Computed values

Ga$_3$AlB$_3$N$_7$ in R3m was studied in PBEsol, where its reciprocal of the direction-averaged inverse hole effective mass equals 0.656 m₀, its VRH shear modulus G equals 116.4 GPa, its E$_{VRH}$ equals 300.0 GPa, its c$_{11}$ equals 358.9 GPa and its c$_{12}$ equals 187.5 GPa. AlInS$_2$Se in Cc was studied in LDA (remark: doubtful), where its reciprocal of the direction-averaged inverse hole effective mass equals 2.240 m₀. Within PBEsol, CaSiAs2 in I-42d is found to have a reciprocal of the direction-averaged inverse hole effective mass of 0.246 m₀. Within r2SCAN, CsLiZnTe2 in I-4m2 is found to have a reciprocal of the direction-averaged inverse hole effective mass of 0.509 m₀. Mg$_2$In$_2$Se$_5$ in P-3m1 was studied in rev-vdW-DF2, where its reciprocal of the direction-averaged inverse hole effective mass equals 0.423 m₀, its VRH shear modulus G equals 16.18 GPa, its E$_{VRH}$ equals 42.08 GPa, its c$_{11}$ equals 70.88 GPa and its c$_{12}$ equals 31.13 GPa. YSc$_2$In$_3$N$_6$ in P-3m1 was studied in PBEsol, where its reciprocal of the direction-averaged inverse hole effective mass equals 0.419 m₀, its VRH shear modulus G equals 115.7 GPa, its E$_{VRH}$ equals 287.7 GPa, its c$_{11}$ equals 357.0 GPa and its c$_{12}$ equals 109.2 GPa. ScPdAs in F-43m was studied in LDA, where its reciprocal of the direction-averaged inverse hole effective mass equals 0.231 m₀, its VRH shear modulus G equals 46.61 GPa, its E$_{VRH}$ equals 124.9 GPa, its c$_{11}$ equals 168.7 GPa and its c$_{12}$ equals 110.7 GPa. Within HSE06, Cs$_2$NaAlBrF$_5$ in I4mm is found to have a reciprocal of the direction-averaged inverse hole effective mass of 1.020 m₀. Within r2SCAN-L, MgSnCl$_6$ in R-3 is found to have a reciprocal of the direction-averaged inverse hole effective mass of 1.106 m₀. Within r2SCAN+D3(BJ)-ATM, CGa$_4$Cl$_6$O in R3m is found to have a reciprocal of the direction-averaged inverse hole effective mass of 1.126 m₀. Cs2TlInTe2 in Pm (1 + 1 superlattice) was studied in r2SCAN (remark: doubtful), where its reciprocal of the direction-averaged inverse hole effective mass equals 0.918 m₀. LiScAuAl in F-43m was studied in mBEEF, where its reciprocal of the direction-averaged inverse hole effective mass equals 0.387 m₀. RbAgCdTe$_2$ in I-4m2 was studied in r2SCAN, where its reciprocal of the direction-averaged inverse hole effective mass equals 0.950 m₀. CaMg$_3$SnN$_4$ in Cm was studied in r2SCAN (remark: doubtful), where its reciprocal of the direction-averaged inverse hole effective mass equals 1.186 m₀. Within optB88-vdW, Rb$_6$H$_4$IBr in C2/m (remark: doubtful) is found to have a reciprocal of the direction-averaged inverse hole effective mass of 1.931 m₀. Ag$_2$ZnGeSe$_3$S in Cm was studied in HSE06, where its reciprocal of the direction-averaged inverse hole effective mass equals 0.303 m₀ and its Ag$_2$ZnGeS$_4$–Ag$_2$ZnGeSe$_4$ mixing energy (I-42m endmembers as reference) equals 2.893 meV atom⁻¹. Cu$_2$Al$_2$STe$_3$ in C2 was studied in mBEEF, where its reciprocal of the direction-averaged inverse hole effective mass equals 0.372 m₀. K$_3$LiO$_2$ in Ibam was studied in PBEsol (remark: doubtful), where its reciprocal of the direction-averaged inverse hole effective mass equals 3.997 m₀. Within r2SCAN, kesterite Ag$_2$ZnSiS$_4$ is found to have a reciprocal of the direction-averaged inverse hole effective mass of 0.953 m₀ and an ω$_{max}$(Γ) of the simulation cell of 495.9 cm-1. Al$_4$S$_4$IClBr$_2$ in P1 was studied in r2SCAN+D3(BJ) (remark: doubtful), where its reciprocal of the direction-averaged inverse hole effective mass equals 1.264 m₀. LuYO$_3$ in P2$_1$/m was studied in r2SCAN (remark: doubtful), where its reciprocal of the direction-averaged inverse hole effective mass equals 1.527 m₀. Sc$_2$GaCu$_3$O$_6$ in C2/m was studied in vdW-DF-C09 (remark: doubtful), where its reciprocal of the direction-averaged inverse hole effective mass equals 3.324 m₀. Sc$_2$Hf$_2$O$_7$ in Fd-3m was studied in r2SCAN (remark: doubtful), where its reciprocal of the direction-averaged inverse hole effective mass equals 0.796 m₀. Within WC, HgSb$_2$S$_4$ in C2/m is found to have a reciprocal of the direction-averaged inverse hole effective mass of 0.765 m₀. BaNbSbO6 in Cm was studied in LDA (remark: doubtful), where its reciprocal of the direction-averaged inverse hole effective mass equals 3.058 m₀. Within PBEsol, Cd3Se2Te in I-4m2 is found to have a reciprocal of the direction-averaged inverse hole effective mass of 0.119 m₀. Within r2SCAN, PbZnS$_2$ in Pmn2$_1$ is found to have a reciprocal of the direction-averaged inverse hole effective mass of 0.897 m₀. Within r2SCAN, Cd$_2$Be$_2$SeTe$_3$ in P3m1 is found to have a reciprocal of the direction-averaged inverse hole effective mass of 0.340 m₀. Within PBEsol, Mg5S4Se in I4/mmm is found to have a reciprocal of the direction-averaged inverse hole effective mass of 0.462 m₀, a VRH shear modulus G of 52.12 GPa, an E$_{VRH}$ of 126.8 GPa, a c$_{11}$ of 144.0 GPa and a c$_{12}$ of 40.78 GPa. Within r2SCAN+rVV10, CaMg2N2O8 in P-3 (remark: doubtful) is found to have a reciprocal of the direction-averaged inverse hole effective mass of 3.399 m₀. Within HSE06+D3(BJ), Ba$_3$SrTe$_2$Br$_4$ in Pm is found to have a reciprocal of the direction-averaged inverse hole effective mass of 0.822 m₀, a VRH shear modulus G of 9.68 GPa, an E$_{VRH}$ of 25.09 GPa, an ω$_{max}$(Γ) of the simulation cell of 145.8 cm-1, a Sr$_2$TeBr$_2$–Ba$_2$TeBr$_2$ mixing energy (R-3m endmembers as reference) of 3.080 meV atom⁻¹ and a polycrystalline Poisson's ratio ν (Hill average) of 0.296. Within mBJ, Ca$_3$GeS$_4$ in Pmm2 is found to have a reciprocal of the direction-averaged inverse hole effective mass of 0.543 m₀.